Relaxed structures from a DFT study of interstitial O near the interface of SiO2 on 4H-SiC(11-20)

They can include metastable forms and reference structures, such as a clean host or a free molecule. Learned potentials proposed many of the starting structures, and made any amorphous part.

A periodic cell (C80H4O58Si106, charge +1, net moment 1 μB), relaxed in r2SCAN:
248
Lattice="10.6618 0 0 0 10.0772 0 0.455 0.5969 26.1351" pbc="T T T"
C 4.392 7.041 0.435
Si 2.765 0.144 0.647
C 2.8 2.057 0.61
C 8.092 2.116 0.591
Si 4.521 5.17 0.65
Si 9.856 5.339 0.745
C 6.842 8.461 0.724
Si 8.149 0.261 0.815
Si 0.996 2.627 0.78
C 0.886 4.528 0.766
C 9.93 7.219 0.765
C 1.037 9.507 0.798
Si 6.313 2.708 0.863
C 6.325 4.626 0.852
Si 1.07 7.664 0.922
C 6.481 9.642 1.123
Si 3.665 2.683 2.208
Si 9.013 2.737 2.176
C 3.66 4.57 2.215
Si 3.742 7.716 2.159
C 3.654 9.613 2.218
Si 0.124 0.174 2.286
C 0.105 2.062 2.293
C 9.005 4.644 2.275
Si 1.882 5.168 2.277
Si 9.056 7.788 2.291
C 9.024 9.652 2.319
Si 5.377 0.216 2.376
C 5.428 2.076 2.359
Si 7.241 5.183 2.357
C 1.981 7.04 2.351
O 7.41 6.969 2.612
C 4.636 7.098 3.716
Si 2.787 0.168 3.786
Si 8.126 0.21 3.833
C 2.782 2.065 3.765
C 8.122 2.102 3.758
Si 1.002 2.688 3.824
C 1.009 4.571 3.823
C 6.342 4.598 3.849
Si 4.56 5.199 3.773
Si 9.909 5.224 3.827
C 9.921 7.126 3.811
Si 1.053 7.727 3.838
C 1.029 9.614 3.808
C 6.357 9.605 3.845
Si 6.343 2.702 3.854
Si 6.367 7.734 3.892
Si 3.679 2.69 5.323
Si 9.016 2.704 5.334
C 3.688 4.584 5.32
C 9.017 4.593 5.349
Si 3.707 7.734 5.312
C 3.692 9.621 5.322
Si 0.135 0.178 5.355
Si 5.465 0.171 5.386
C 0.125 2.069 5.355
C 5.462 2.067 5.369
Si 1.912 5.208 5.353
Si 7.244 5.217 5.386
C 1.934 7.104 5.354
C 7.259 7.114 5.376
Si 9.037 7.75 5.364
C 9.016 9.636 5.353
C 4.59 7.111 6.847
Si 2.799 0.177 6.874
Si 8.132 0.185 6.898
C 2.795 2.072 6.859
C 8.126 2.079 6.872
Si 1.018 2.697 6.896
Si 6.35 2.696 6.908
C 1.027 4.585 6.886
C 6.353 4.584 6.898
Si 4.579 5.215 6.873
Si 9.916 5.22 6.89
C 9.925 7.115 6.881
Si 1.04 7.738 6.893
Si 6.362 7.742 6.908
C 1.025 9.625 6.882
C 6.356 9.626 6.904
C 5.459 2.075 8.434
C 10.792 2.077 8.434
Si 3.683 2.697 8.409
Si 9.018 2.703 8.422
C 3.693 4.586 8.406
C 9.026 4.59 8.415
Si 1.919 5.218 8.428
Si 7.251 5.219 8.434
C 1.926 7.114 8.416
C 7.259 7.112 8.419
Si 3.698 7.737 8.398
Si 9.034 7.742 8.425
C 3.688 9.624 8.405
C 9.021 9.629 8.42
Si 5.462 10.26 8.437
Si 10.796 10.261 8.43
C 2.79 2.071 9.931
C 4.598 7.11 9.915
C 9.931 7.117 9.947
C 8.123 2.079 9.953
Si 1.018 2.703 9.985
Si 6.347 2.701 9.978
C 1.034 4.589 9.963
C 6.364 4.588 9.962
Si 4.589 5.216 9.95
Si 9.923 5.222 9.952
Si 1.038 7.743 9.957
Si 6.372 7.741 9.953
C 1.018 9.634 9.962
C 6.351 9.63 9.96
Si 2.794 10.256 9.951
Si 8.128 10.261 9.961
C 5.447 2.081 11.513
C 10.777 2.095 11.543
Si 3.671 2.695 11.467
Si 9.008 2.707 11.493
C 3.701 4.576 11.48
C 9.04 4.594 11.479
Si 1.935 5.224 11.503
Si 7.264 5.222 11.494
C 1.936 7.118 11.475
C 7.289 7.118 11.467
Si 3.709 7.728 11.45
Si 9.057 7.75 11.49
C 3.683 9.617 11.48
C 9.013 9.636 11.487
Si 5.447 10.267 11.495
Si 10.787 10.274 11.511
C 2.738 2.051 12.943
C 4.66 7.05 12.912
C 8.088 2.064 13.017
C 6.385 4.586 13.043
Si 4.604 5.175 13.025
Si 9.958 5.248 12.996
C 9.961 7.13 13.026
Si 1.079 7.76 13.028
Si 6.392 7.756 12.977
C 1.003 9.637 13.041
C 6.312 9.646 13.018
Si 2.769 10.249 13.017
Si 8.09 10.244 13.022
Si 1.021 2.741 13.102
Si 6.336 2.705 13.07
C 1.086 4.636 13.071
Si 3.865 7.696 14.408
Si 3.571 2.611 14.469
Si 8.974 2.751 14.465
C 9.045 4.63 14.498
Si 7.297 5.319 14.519
C 2.085 7.219 14.529
C 7.27 7.177 14.517
C 3.729 9.538 14.496
C 8.992 9.575 14.501
C 5.359 2.057 14.594
C 10.717 2.05 14.632
C 3.73 4.516 14.605
Si 1.998 5.342 14.62
Si 9.029 7.72 14.555
Si 5.452 10.241 14.607
Si 10.702 10.231 14.553
H 8.499 9.948 15.406
H 2.865 2.105 15.661
O 4.763 7.275 15.743
O 0.966 5.062 15.845
O 3.062 9.493 15.817
O 5.466 2.714 15.905
O 6.446 5.024 15.879
Si 10.022 5.33 15.94
O 9.711 6.94 15.876
O 0.565 9.462 15.897
O 6.201 9.484 15.86
O 8.415 2.371 15.972
Si 4.995 4.31 16
Si 6.297 7.836 15.979
Si 1.796 8.409 15.954
O 0.303 2.438 16.05
Si 9.631 2.83 16.974
O 9.588 4.451 17.244
O 1.722 7.539 17.296
O 4.361 4.654 17.431
O 6.951 7.504 17.424
O 9.536 2.097 18.373
Si 1.812 7.747 18.886
Si 7.178 8.133 18.906
Si 4.562 4.206 18.958
O 8.668 8.784 19.006
O 5.903 9.123 19.144
O 4.002 2.719 19.15
O 3.401 7.96 19.151
O 0.737 8.919 19.23
O 6.129 4.218 19.337
O 3.634 10.366 19.63
O 1.435 6.432 19.76
Si 4.434 9.006 19.816
O 3.747 5.183 19.926
Si 9.961 9.165 19.934
Si 9.262 2.062 19.958
O 7.093 7.044 20.086
Si 3.256 1.728 20.156
O 1.669 2.012 20.166
O 7.72 2.366 20.324
O 9.745 0.607 20.409
Si 6.851 3.678 20.681
O 10.118 3.151 20.783
Si 2.443 5.634 20.751
Si 0.965 2.938 21.29
O 7.723 4.87 21.316
O 10.046 8.337 21.323
O 1.673 4.382 21.405
O 4.601 8.616 21.377
Si 7.166 6.364 21.543
O 3.651 1.879 21.716
O 5.737 3.372 21.802
O 3.002 6.56 21.954
O 5.684 6.396 22.223
Si 4.368 7.335 22.325
O 8.209 7.063 22.548
O 5.882 0.917 22.636
Si 4.949 2.223 22.584
Si 9.136 8.367 22.642
O 8.222 9.705 22.665
O 1.025 2.222 22.762
Si 7.104 10.472 23.532
O 4.159 7.863 23.84
O 9.918 3.465 24.04
O 10.056 8.329 23.987
O 4.504 2.713 24.061
O 7.779 1.737 24.167
Si 0.816 3.002 24.16
O 2.183 3.916 24.341
O 7.528 4.277 24.466
O 6.402 9.378 24.503
Si 8.544 3.022 24.787
O 7.075 6.936 24.88
Si 3.614 3.563 25.101
Si 3.678 8.321 25.286
Si 7.706 5.565 25.423
Si 10.233 9.016 25.426
O 4.332 4.981 25.486
O 3.762 9.963 25.474
O 9.316 5.646 25.627
Si 6.384 8.197 25.615
O 0.913 9.971 25.575
O 9.121 10.181 25.595
O 0.737 2.41 25.677
O 2.211 7.731 25.65
H 5.98 2.83 25.856
H 1.873 5.497 26.022

A periodic cell (C80H4O58Si106, charge +2), relaxed in r2SCAN:
248
Lattice="10.6618 0 0 0 10.0772 0 0.455 0.5969 26.1351" pbc="T T T"
C 4.407 7.048 0.408
Si 2.75 0.151 0.642
C 2.806 2.058 0.607
C 8.088 2.07 0.592
Si 4.536 5.16 0.649
C 6.527 8.56 0.622
Si 8.149 0.231 0.79
Si 1.001 2.624 0.778
C 0.902 4.522 0.772
C 6.34 4.614 0.846
Si 9.87 5.31 0.758
C 9.925 7.188 0.779
C 1.011 9.505 0.802
Si 6.31 2.695 0.864
Si 1.063 7.661 0.93
C 6.392 9.688 1.123
Si 3.66 2.691 2.212
Si 9.015 2.721 2.193
C 3.671 4.578 2.213
Si 3.748 7.721 2.166
C 3.657 9.62 2.212
Si 0.111 0.171 2.293
C 0.105 2.054 2.292
C 9.01 4.629 2.279
Si 1.891 5.167 2.281
C 1.99 7.043 2.345
Si 9.08 7.754 2.326
C 8.982 9.628 2.304
C 5.429 2.094 2.374
Si 7.252 5.182 2.354
Si 5.352 0.254 2.465
O 7.421 6.997 2.559
C 4.645 7.103 3.71
Si 2.778 0.173 3.796
C 2.784 2.068 3.765
C 8.125 2.098 3.766
Si 1.005 2.686 3.831
C 1.019 4.57 3.823
C 6.353 4.61 3.848
Si 4.568 5.203 3.779
Si 9.919 5.211 3.839
C 9.937 7.114 3.826
Si 1.066 7.724 3.848
C 1.02 9.611 3.807
Si 8.126 0.21 3.851
Si 6.351 2.717 3.871
Si 6.374 7.736 3.895
C 6.36 9.608 3.861
Si 3.683 2.695 5.332
Si 9.023 2.704 5.349
C 3.696 4.588 5.32
Si 3.714 7.738 5.322
C 3.693 9.625 5.321
Si 0.139 0.181 5.368
Si 5.465 0.178 5.411
C 0.13 2.07 5.358
C 5.467 2.073 5.374
C 9.025 4.592 5.355
Si 1.92 5.208 5.362
Si 7.254 5.221 5.395
C 1.944 7.105 5.355
C 7.269 7.116 5.369
Si 9.046 7.749 5.379
C 9.022 9.634 5.355
C 4.599 7.115 6.847
Si 2.802 0.182 6.886
Si 8.137 0.188 6.91
C 2.801 2.076 6.862
C 8.132 2.08 6.877
Si 1.025 2.7 6.906
Si 6.357 2.702 6.921
C 1.034 4.588 6.889
C 6.361 4.589 6.899
Si 4.587 5.218 6.882
Si 9.924 5.221 6.902
C 9.933 7.117 6.886
Si 1.048 7.74 6.903
Si 6.368 7.744 6.915
C 1.03 9.627 6.886
C 6.362 9.628 6.91
C 5.466 2.08 8.438
C 10.798 2.081 8.437
Si 3.69 2.702 8.418
Si 9.025 2.706 8.433
C 3.701 4.59 8.408
C 9.033 4.594 8.419
Si 1.927 5.222 8.438
Si 7.259 5.223 8.443
C 1.933 7.117 8.418
C 7.267 7.116 8.419
Si 3.705 7.741 8.406
Si 9.041 7.745 8.436
C 3.694 9.629 8.408
C 9.028 9.632 8.424
Si 5.467 10.265 8.45
Si 10.802 10.265 8.441
C 2.797 2.076 9.935
C 4.605 7.115 9.917
C 8.13 2.083 9.957
Si 1.025 2.708 9.994
Si 6.355 2.706 9.988
C 1.042 4.594 9.967
C 6.371 4.593 9.965
Si 4.597 5.222 9.959
Si 9.931 5.227 9.961
C 9.938 7.121 9.951
Si 1.046 7.748 9.965
Si 6.379 7.746 9.96
C 1.025 9.639 9.966
C 6.359 9.634 9.964
Si 2.8 10.261 9.959
Si 8.134 10.266 9.97
C 5.454 2.086 11.518
C 10.785 2.1 11.547
Si 3.679 2.7 11.475
Si 9.016 2.712 11.502
C 3.708 4.582 11.483
C 9.047 4.599 11.483
Si 1.943 5.229 11.511
Si 7.272 5.227 11.502
C 1.943 7.123 11.478
C 7.296 7.123 11.469
Si 3.716 7.733 11.456
Si 9.065 7.756 11.498
C 3.69 9.623 11.483
C 9.021 9.641 11.492
Si 5.453 10.273 11.503
Si 10.794 10.279 11.52
C 2.745 2.057 12.947
C 4.668 7.056 12.914
C 8.096 2.069 13.021
C 6.392 4.592 13.047
Si 4.612 5.181 13.032
Si 9.966 5.254 13.003
C 9.969 7.136 13.03
Si 1.086 7.766 13.034
Si 6.4 7.762 12.982
C 1.01 9.643 13.046
C 6.32 9.652 13.022
Si 2.776 10.256 13.022
Si 8.097 10.251 13.03
Si 1.029 2.747 13.11
Si 6.343 2.711 13.077
C 1.094 4.642 13.075
Si 3.873 7.702 14.411
Si 3.578 2.618 14.475
Si 8.982 2.757 14.469
C 9.053 4.636 14.503
Si 7.305 5.325 14.525
C 2.093 7.225 14.53
C 7.278 7.184 14.519
C 3.738 9.545 14.498
C 9 9.581 14.507
C 5.366 2.065 14.599
C 10.724 2.056 14.638
C 3.737 4.523 14.608
Si 2.006 5.349 14.626
Si 9.037 7.726 14.562
Si 5.46 10.249 14.613
Si 10.71 10.237 14.562
H 8.505 9.955 15.411
H 2.87 2.112 15.666
O 4.771 7.281 15.745
O 0.973 5.069 15.85
O 3.069 9.503 15.816
O 5.473 2.723 15.91
O 6.453 5.033 15.885
Si 10.03 5.336 15.947
O 9.718 6.947 15.882
O 0.572 9.463 15.905
O 6.208 9.492 15.864
O 8.419 2.378 15.975
Si 5.002 4.319 16.003
Si 6.303 7.844 15.979
Si 1.808 8.416 15.956
O 0.308 2.445 16.056
Si 9.634 2.838 16.976
O 9.594 4.458 17.25
O 1.754 7.539 17.295
O 4.368 4.665 17.435
O 6.957 7.517 17.426
O 9.533 2.103 18.375
Si 1.843 7.755 18.881
Si 7.194 8.152 18.9
Si 4.583 4.209 18.955
O 8.689 8.791 19.002
O 4.059 2.707 19.145
O 3.433 7.956 19.163
O 0.77 8.936 19.212
O 5.925 9.147 19.159
O 6.152 4.244 19.334
O 3.628 10.364 19.648
O 1.455 6.447 19.764
Si 4.453 9.017 19.821
O 3.753 5.159 19.942
Si 9.993 9.175 19.911
Si 9.27 2.065 19.957
Si 3.276 1.742 20.144
O 1.696 2.054 20.148
O 7.102 7.06 20.079
O 7.73 2.373 20.343
O 9.769 0.611 20.404
Si 6.872 3.698 20.674
O 10.126 3.154 20.786
Si 2.453 5.639 20.754
Si 0.978 2.956 21.278
O 7.752 4.884 21.313
O 10.097 8.332 21.298
O 1.665 4.407 21.427
O 4.621 8.632 21.391
Si 7.19 6.377 21.528
O 3.666 1.902 21.71
O 5.748 3.425 21.802
O 3.024 6.563 21.961
O 5.716 6.41 22.235
Si 4.391 7.335 22.313
O 8.229 7.085 22.535
O 5.933 0.971 22.573
Si 4.968 2.259 22.56
Si 9.183 8.366 22.605
O 8.293 9.723 22.624
O 1.042 2.226 22.752
Si 7.141 10.478 23.443
O 4.199 7.841 23.858
O 9.925 3.451 24.036
O 10.086 8.306 23.97
O 4.527 2.711 24.058
Si 0.831 3.003 24.145
O 7.816 1.687 24.186
O 2.196 3.92 24.34
O 6.4 9.339 24.347
O 7.531 4.246 24.471
Si 8.556 2.997 24.771
O 7.153 6.922 24.872
Si 3.626 3.56 25.089
Si 3.656 8.329 25.274
Si 7.735 5.531 25.425
Si 6.326 8.161 25.431
Si 10.217 8.95 25.426
O 4.346 4.98 25.485
O 3.749 9.966 25.468
O 9.341 5.601 25.633
O 2.191 7.748 25.641
O 0.819 9.997 25.608
O 8.972 9.977 25.636
O 0.744 2.417 25.669
H 5.978 2.801 25.863
H 1.88 5.488 26.022

A periodic cell (C80H4O58Si106), relaxed in r2SCAN:
248
Lattice="10.6618 0 0 0 10.0772 0 0.455 0.5969 26.1351" pbc="T T T"
C 4.494 7.1 0.513
Si 2.819 0.172 0.639
C 2.82 2.09 0.603
C 8.091 2.128 0.571
Si 4.551 5.206 0.674
Si 9.866 5.378 0.738
C 10.04 7.246 0.676
Si 8.177 0.282 0.838
Si 1.017 2.667 0.783
Si 6.313 2.701 0.841
C 0.897 4.559 0.763
C 1.1 9.538 0.769
C 6.322 4.604 0.851
Si 1.145 7.688 0.879
C 7.237 8.26 1.026
C 6.615 9.485 1.183
Si 8.973 7.924 2.044
Si 3.687 2.683 2.204
Si 9.018 2.751 2.162
C 3.666 4.577 2.222
Si 3.747 7.732 2.195
C 3.676 9.626 2.224
Si 5.441 0.148 2.307
Si 0.183 0.216 2.267
C 5.446 2.03 2.327
C 0.131 2.103 2.284
C 8.986 4.659 2.257
Si 1.886 5.189 2.277
C 1.988 7.057 2.346
C 9.121 9.749 2.311
Si 7.197 5.155 2.382
O 7.197 6.827 2.719
C 8.12 2.101 3.747
C 9.841 7.167 3.71
Si 2.805 0.176 3.783
Si 8.14 0.203 3.8
C 2.786 2.077 3.762
Si 1.006 2.713 3.816
Si 6.332 2.665 3.843
C 0.992 4.597 3.818
Si 4.544 5.194 3.789
Si 9.878 5.264 3.793
C 4.585 7.094 3.77
Si 1.001 7.743 3.797
C 1.047 9.631 3.8
C 6.363 9.574 3.848
C 6.308 4.542 3.869
Si 6.325 7.691 3.92
Si 0.131 0.182 5.335
C 0.12 2.076 5.344
Si 3.673 2.686 5.321
Si 9.008 2.708 5.313
C 3.664 4.58 5.332
C 9.005 4.598 5.334
Si 1.888 5.219 5.346
C 1.886 7.113 5.34
Si 3.665 7.732 5.316
Si 9.009 7.75 5.309
C 3.685 9.617 5.329
C 9.011 9.638 5.342
Si 5.463 0.15 5.374
C 5.45 2.044 5.368
Si 7.224 5.203 5.382
C 7.235 7.098 5.402
Si 2.789 0.174 6.868
Si 8.124 0.18 6.879
C 2.783 2.069 6.86
C 8.118 2.077 6.863
Si 1.006 2.698 6.885
Si 6.338 2.686 6.896
C 1.008 4.586 6.884
C 6.334 4.574 6.902
Si 4.561 5.211 6.873
Si 9.896 5.222 6.872
C 4.563 7.107 6.855
C 9.899 7.117 6.856
Si 1.012 7.739 6.877
Si 6.343 7.734 6.911
C 1.012 9.627 6.877
C 6.348 9.618 6.908
C 5.447 2.069 8.433
C 10.779 2.075 8.429
Si 3.67 2.693 8.403
Si 9.004 2.7 8.409
C 3.676 4.582 8.41
C 9.011 4.588 8.408
Si 1.902 5.216 8.419
Si 7.234 5.213 8.428
C 1.904 7.112 8.41
C 7.24 7.106 8.426
Si 3.679 7.732 8.395
Si 9.015 7.737 8.404
C 3.675 9.62 8.407
C 9.008 9.626 8.414
Si 5.451 10.254 8.43
Si 10.783 10.258 8.418
C 2.777 2.066 9.931
C 8.111 2.074 9.949
Si 4.574 5.211 9.947
Si 9.908 5.218 9.94
C 4.581 7.105 9.918
C 9.914 7.113 9.937
Si 1.022 7.739 9.947
Si 2.781 10.251 9.945
Si 8.116 10.255 9.95
Si 1.004 2.698 9.975
Si 6.334 2.695 9.971
C 1.02 4.585 9.961
C 6.349 4.582 9.963
Si 6.357 7.735 9.95
C 1.005 9.63 9.958
C 6.339 9.624 9.961
Si 3.696 7.722 11.447
C 5.435 2.075 11.513
C 10.765 2.09 11.538
Si 3.659 2.689 11.462
Si 8.995 2.701 11.485
C 3.688 4.57 11.482
C 9.027 4.589 11.475
Si 1.921 5.218 11.496
Si 7.25 5.216 11.489
C 1.921 7.112 11.472
C 7.275 7.112 11.469
Si 9.044 7.744 11.479
C 3.67 9.612 11.481
C 9.001 9.631 11.483
Si 5.435 10.261 11.491
Si 10.775 10.268 11.502
C 2.727 2.044 12.943
C 4.647 7.044 12.914
C 8.077 2.057 13.016
C 6.373 4.579 13.042
Si 4.592 5.168 13.024
Si 9.945 5.241 12.989
C 9.949 7.124 13.021
Si 6.38 7.749 12.975
Si 1.067 7.753 13.023
C 0.992 9.63 13.037
C 6.301 9.639 13.018
Si 2.758 10.242 13.014
Si 8.078 10.238 13.016
Si 1.01 2.734 13.092
Si 6.324 2.698 13.066
C 1.075 4.63 13.068
Si 3.855 7.689 14.41
Si 3.56 2.604 14.467
Si 8.966 2.743 14.462
C 9.034 4.622 14.496
Si 7.285 5.311 14.514
C 2.073 7.212 14.529
C 7.259 7.17 14.515
Si 9.017 7.713 14.547
C 3.718 9.531 14.498
C 8.982 9.568 14.496
Si 10.692 10.223 14.546
C 5.349 2.05 14.593
C 10.709 2.044 14.621
C 3.72 4.509 14.608
Si 1.987 5.335 14.615
Si 5.442 10.232 14.606
H 8.489 9.941 15.402
H 2.859 2.097 15.662
O 4.755 7.269 15.746
O 0.956 5.059 15.842
O 3.051 9.484 15.82
O 5.46 2.705 15.906
O 6.437 5.016 15.878
Si 10.012 5.325 15.934
O 9.7 6.935 15.871
O 0.555 9.456 15.893
O 6.191 9.475 15.861
O 0.309 2.437 16.035
O 8.42 2.361 15.977
Si 4.987 4.301 16.004
Si 6.291 7.827 15.98
Si 1.784 8.4 15.956
Si 9.644 2.824 16.968
O 9.585 4.445 17.239
O 1.708 7.534 17.303
O 4.367 4.645 17.441
O 6.956 7.489 17.421
O 9.593 2.088 18.366
Si 1.827 7.764 18.891
Si 7.209 8.125 18.9
Si 4.576 4.229 18.977
O 8.689 8.805 18.961
O 3.415 7.998 19.121
O 5.934 9.11 19.137
O 3.98 2.765 19.205
O 0.75 8.935 19.233
O 6.145 4.213 19.343
O 3.704 10.395 19.623
O 1.472 6.463 19.796
Si 4.464 9.012 19.81
O 3.798 5.252 19.93
Si 9.964 9.173 19.922
Si 9.303 2.068 19.95
O 7.166 7.049 20.093
Si 3.284 1.726 20.197
O 1.692 1.975 20.209
O 7.757 2.368 20.283
O 9.761 0.61 20.413
Si 6.877 3.658 20.679
O 10.157 3.163 20.771
Si 2.491 5.661 20.777
Si 0.997 2.944 21.304
O 7.745 4.852 21.31
O 10.005 8.328 21.293
O 1.733 4.379 21.381
O 4.626 8.608 21.361
Si 7.21 6.352 21.551
O 3.684 1.843 21.755
O 5.787 3.292 21.796
O 3.046 6.568 21.997
O 5.72 6.388 22.203
Si 4.423 7.349 22.351
Si 4.975 2.198 22.638
O 8.252 7.027 22.574
Si 9.133 8.368 22.643
O 8.168 9.667 22.68
O 5.854 0.868 22.8
O 1.044 2.254 22.782
Si 7.142 10.467 23.64
O 4.283 7.918 23.847
O 10.117 8.394 23.932
O 9.943 3.526 24.037
O 7.861 1.773 24.116
O 4.516 2.798 24.06
Si 0.831 3.049 24.175
O 2.195 3.965 24.343
O 7.541 4.315 24.456
O 6.558 9.443 24.741
Si 8.569 3.067 24.784
O 7.108 6.998 24.947
Si 3.625 3.625 25.116
Si 3.832 8.375 25.309
Si 7.709 5.596 25.437
Si 10.313 9.06 25.384
O 4.324 5.053 25.5
O 0.992 10.014 25.53
O 3.862 10.019 25.47
O 9.323 5.657 25.63
O 2.361 7.771 25.641
O 9.181 10.201 25.606
O 0.749 2.45 25.682
H 5.988 2.826 25.827
Si 6.578 8.255 25.869
H 1.882 5.549 26.028

A periodic cell (C80H4O58Si106, charge +2), relaxed in HSE06:
248
Lattice="10.6618 0 0 0 10.0772 0 0.455 0.5969 26.1351" pbc="T T T"
C 4.4 7.04 0.416
C 2.801 2.049 0.621
C 8.083 2.064 0.615
C 6.523 8.568 0.638
Si 2.738 0.141 0.657
Si 4.53 5.154 0.665
Si 8.146 0.223 0.808
Si 0.999 2.618 0.791
C 0.899 4.515 0.789
Si 9.868 5.302 0.778
C 9.922 7.179 0.794
C 0.996 9.498 0.809
Si 6.305 2.692 0.881
C 6.334 4.61 0.867
Si 1.059 7.655 0.945
C 6.383 9.687 1.144
Si 3.654 2.684 2.222
Si 9.01 2.714 2.207
C 3.666 4.571 2.226
Si 3.745 7.713 2.171
C 3.649 9.612 2.223
Si 0.106 0.162 2.304
C 0.099 2.046 2.302
C 9.006 4.622 2.296
Si 1.887 5.159 2.294
Si 9.075 7.746 2.339
C 8.977 9.62 2.318
C 5.421 2.089 2.388
Si 7.25 5.177 2.371
C 1.989 7.035 2.357
Si 5.341 0.252 2.484
O 7.421 6.99 2.571
C 4.643 7.096 3.714
Si 2.771 0.165 3.803
C 2.778 2.06 3.772
C 8.118 2.091 3.774
Si 1 2.678 3.838
C 1.015 4.562 3.833
Si 4.564 5.197 3.787
Si 9.917 5.203 3.85
C 9.936 7.106 3.835
C 1.015 9.603 3.815
Si 8.119 0.204 3.861
Si 6.346 2.711 3.881
C 6.348 4.604 3.86
Si 1.063 7.717 3.855
Si 6.372 7.728 3.901
C 6.355 9.601 3.87
Si 3.678 2.687 5.335
C 3.692 4.58 5.324
Si 3.712 7.73 5.322
C 3.688 9.617 5.324
Si 0.133 0.173 5.372
Si 5.46 0.171 5.416
C 0.124 2.062 5.362
C 5.46 2.065 5.379
Si 9.017 2.696 5.353
C 9.02 4.584 5.361
Si 1.917 5.201 5.367
Si 7.251 5.214 5.402
C 1.943 7.097 5.359
C 7.268 7.109 5.374
Si 9.043 7.741 5.384
C 9.017 9.627 5.359
C 4.597 7.107 6.845
Si 2.797 0.174 6.885
Si 8.131 0.181 6.91
C 2.795 2.068 6.861
C 8.125 2.072 6.877
Si 1.02 2.692 6.907
Si 6.351 2.694 6.922
C 1.03 4.58 6.89
C 6.357 4.581 6.902
Si 4.583 5.211 6.882
Si 9.921 5.214 6.903
C 9.932 7.109 6.887
Si 1.045 7.732 6.903
Si 6.365 7.737 6.916
C 1.026 9.619 6.885
C 6.358 9.62 6.911
C 5.459 2.071 8.435
C 10.792 2.073 8.434
Si 3.684 2.695 8.414
Si 9.02 2.698 8.43
C 3.696 4.583 8.405
C 9.029 4.586 8.416
Si 1.924 5.214 8.435
Si 7.256 5.215 8.441
C 1.932 7.109 8.415
C 7.265 7.108 8.415
Si 3.702 7.733 8.401
Si 9.038 7.737 8.432
C 3.69 9.621 8.403
C 9.024 9.624 8.42
Si 5.462 10.257 8.446
Si 10.797 10.257 8.437
C 2.79 2.068 9.926
C 4.604 7.107 9.908
C 9.936 7.112 9.943
C 8.123 2.075 9.951
Si 1.019 2.7 9.988
Si 6.349 2.699 9.981
C 1.037 4.586 9.96
C 6.367 4.585 9.959
Si 4.593 5.214 9.951
Si 9.928 5.219 9.954
Si 1.043 7.74 9.958
Si 6.376 7.738 9.953
C 1.021 9.631 9.958
C 6.355 9.626 9.957
Si 2.795 10.254 9.951
Si 8.129 10.259 9.962
Si 3.713 7.726 11.445
C 5.447 2.079 11.506
C 10.777 2.093 11.537
Si 3.673 2.693 11.462
Si 9.009 2.704 11.492
C 3.704 4.574 11.472
C 9.043 4.591 11.473
Si 1.94 5.222 11.5
Si 7.268 5.22 11.493
C 1.942 7.115 11.468
C 7.295 7.115 11.459
Si 9.062 7.748 11.486
C 3.686 9.615 11.471
C 9.017 9.633 11.479
Si 5.448 10.266 11.49
Si 10.788 10.272 11.507
C 2.737 2.049 12.93
C 4.667 7.049 12.898
C 8.089 2.062 13.009
C 6.388 4.584 13.033
Si 4.609 5.174 13.017
Si 9.963 5.247 12.988
C 9.968 7.129 13.015
Si 1.084 7.76 13.02
Si 6.397 7.756 12.968
C 1.006 9.636 13.029
C 6.315 9.646 13.006
Si 2.771 10.249 13.006
Si 8.092 10.243 13.013
Si 1.021 2.738 13.096
Si 6.337 2.703 13.061
C 1.089 4.634 13.061
Si 3.872 7.7 14.392
Si 3.575 2.614 14.452
Si 8.98 2.751 14.454
C 9.047 4.63 14.485
Si 7.299 5.321 14.508
C 2.093 7.221 14.515
C 7.275 7.18 14.505
Si 9.034 7.719 14.541
C 3.727 9.543 14.486
C 8.996 9.574 14.487
Si 10.704 10.232 14.539
C 5.362 2.063 14.581
C 10.722 2.053 14.627
C 3.733 4.517 14.588
Si 2.004 5.345 14.606
Si 5.451 10.245 14.59
H 8.5 9.947 15.391
H 2.874 2.11 15.649
O 4.769 7.286 15.724
O 0.971 5.072 15.827
O 3.063 9.5 15.784
O 6.205 9.492 15.837
O 5.474 2.717 15.872
O 6.443 5.031 15.863
Si 10.029 5.335 15.921
O 9.713 6.941 15.858
Si 1.805 8.416 15.936
O 0.57 9.459 15.877
O 0.308 2.449 16.02
O 8.429 2.375 15.963
Si 5 4.308 15.981
Si 6.298 7.848 15.961
Si 9.646 2.843 16.954
O 9.601 4.46 17.225
O 1.748 7.561 17.287
O 4.366 4.64 17.413
O 6.941 7.535 17.414
O 9.559 2.122 18.359
Si 4.56 4.215 18.943
Si 1.811 7.771 18.873
Si 7.167 8.158 18.892
O 8.658 8.799 19.008
O 4.047 2.714 19.149
O 3.394 7.977 19.174
O 0.728 8.94 19.198
O 5.893 9.141 19.155
O 6.12 4.269 19.346
O 3.616 10.379 19.653
O 1.425 6.466 19.758
Si 4.426 9.026 19.825
Si 9.268 2.086 19.935
O 3.708 5.169 19.901
Si 9.961 9.188 19.909
O 7.082 7.066 20.069
Si 3.272 1.754 20.155
O 1.694 2.069 20.168
O 7.728 2.412 20.299
O 9.736 0.626 20.385
Si 6.862 3.718 20.668
Si 2.43 5.657 20.736
O 10.12 3.161 20.783
Si 0.968 2.977 21.285
O 7.734 4.907 21.31
O 10.079 8.364 21.305
O 1.647 4.43 21.421
O 4.594 8.645 21.393
Si 7.173 6.398 21.521
O 3.675 1.912 21.715
O 5.762 3.42 21.81
O 3.016 6.569 21.943
O 5.702 6.434 22.229
Si 4.372 7.348 22.313
O 8.209 7.112 22.526
O 5.931 0.98 22.611
Si 4.97 2.268 22.572
Si 9.173 8.383 22.616
O 8.288 9.739 22.657
O 1.036 2.257 22.76
Si 7.134 10.48 23.478
O 4.176 7.841 23.861
O 10.076 8.31 23.98
O 4.517 2.725 24.064
O 9.915 3.442 24.065
O 7.809 1.679 24.234
Si 0.824 3.01 24.163
O 2.187 3.923 24.368
O 6.392 9.332 24.369
O 7.529 4.239 24.503
Si 8.552 2.992 24.805
O 7.161 6.921 24.902
Si 3.619 3.558 25.106
Si 3.645 8.32 25.284
Si 6.32 8.154 25.45
Si 10.212 8.94 25.441
O 4.34 4.971 25.508
Si 7.733 5.524 25.452
O 3.737 9.954 25.487
O 0.806 9.991 25.637
O 0.745 2.413 25.681
O 9.336 5.591 25.66
O 2.18 7.745 25.655
O 8.962 9.956 25.664
H 5.971 2.804 25.878
H 1.873 5.483 26.037
